{"formula": "InGaZnO4 in the amorphous phase", "case": "O atom (neighbours Ga at 1.87 Å (which has 4 O), Zn at 1.93 Å (4 O), In at 2.08 Å (5 O); 2.76 Å from the defect) at an O vacancy (charge +2; the missing O was bonded to 2 In and 1 Zn; nearest metals Zn at 2.0 Å, In at 2.1 Å, In at 2.3 Å, Zn at 2.7 Å and Zn at 3.1 Å)", "xc": "r²SCAN with half a core hole", "remark": "such values missed their lab check; a learned potential made the glass", "chemical shift of the O K absorption edge onset vs. the same atom with the defect absent [eV]": -0.22, "defect-induced shift of the same atom's O K-edge absorption centroid [eV]": -0.20}